First-principles data

Within HSE06, quartz (silica) (P3221, no. 154) (shear strain of +1.5% between the [0001] and [11-20] directions) is found to have an effective mass of electrons of 0.51 m_e. As measured, SiO2 (amorphous) has an electron mass of 0.5 m_e (film, tunnelling effective mass, thermally grown thin oxide, Fowler-Nordheim tunnelling).
Within LDA, C7H13ClN2O5 (P21/c, no. 14) (shear strain of +3.6% between the [001] and [010] directions) is found to have an effective mass of electrons of 3.74 m_e.
Within PBEsol+D3, chalcopyrite magnesium silicon phosphide (uniaxial strain ε = +1% along [100]) is found to have an effective mass of electrons of 0.33 m_e.
Within LDA, K2SI3Br3 (Fmm2, no. 42) (remark: doubtful: the gap is so narrow that the bands may be inverted) is found to have an effective mass of electrons of 0.17 m_e.